Calculated properties

MACE-MPA-0 (machine-learned potential) predicts that NbSe (P-6m2) has an E$_f$ of -0.68 eV/atom.

HSE06 hybrid DFT gives Al$_2$Ga$_2$InP$_5$ (I$\bar{4}$m2, tetragonal) (-4.5% biaxial strain in (001), no Poisson relaxation) a calculated E$_{gap}$ of 1.80 eV.